Formula	Symmetry	Case	Theory	Result
ordered Si₀.₅Sn₀.₅	I2₁3	-	r²SCAN-L	D(E) averaged from about 0.2 eV below to about 0.2 eV above E_F 0.381 states/eV per atom
Sr₂Pt₂Al₃	C2/m	-	OFR2	D(E) averaged from about 0.2 eV below to about 0.2 eV above E_F 0.410 states/eV per atom
Y6CuSe3S2	C2/m	(010) surface, 17.8 Å film	DFT (r2SCAN)	D(E) averaged from about 0.2 eV below to about 0.2 eV above E_F 0.311 states/eV per atom
WPt2Ni	-	(100) film, about 10 Å thick ({110} on the underlying tetragonal axes), with Mn for the outermost Ni	DFT-PBEsol	D(E) averaged from about 0.2 eV below to about 0.2 eV above E_F 0.849 states/eV per atom; DOS spin polarization near E_F -17.94 %; largest atomic spin magnetic moment 3.889 μB
VPd₂Zn	P4/mmm	-	DFT-PBEsol	D(E) averaged from about 0.2 eV below to about 0.2 eV above E_F 0.614 states/eV per atom; mean Fermi velocity ⟨v_F⟩ 4.008 10⁵ m/s; G_VRH 86.74 GPa; Young's modulus (Voigt–Reuss–Hill average) 226.2 GPa; second-order elastic constant C11 350.1 GPa; second-order elastic constant C12 80.88 GPa
In2AlF6	C2/m	(010) surface, 7.2 Å film	DFT (r2SCAN)	D(E) averaged from about 0.2 eV below to about 0.2 eV above E_F 0.053 states/eV per atom
Sc₃NiZn₂	P4/mmm	(110) facet, d_slab = 6.8 Å	HISS	D(E) averaged from about 0.2 eV below to about 0.2 eV above E_F 0.636 states/eV per atom
GdRu₂B₂	Fddd	(010) facet, d_slab = 8.9 Å	hybrid DFT (HSE06)	D(E) averaged from about 0.2 eV below to about 0.2 eV above E_F 0.268 states/eV per atom; DOS spin polarization near E_F 8.90 %; largest atomic spin magnetic moment 7.085 μB